compound	symmetry	theory	ΔE_f [eV per atom]	measured
K2SnCl6	R-3	r2SCAN+rVV10	-1.79	K2SnCl6 (cubic, Fm-3m): formation enthalpy -1482 kJ/mol
PbTa2O6	C2/c	DFT-r2SCAN	-2.76	-
orthorhombic LiNpO4	Cmmm, no. 65	r2SCAN+rVV10	-2.58	-
InGeBO5	C2/c	DFT-r2SCAN	-2.02	-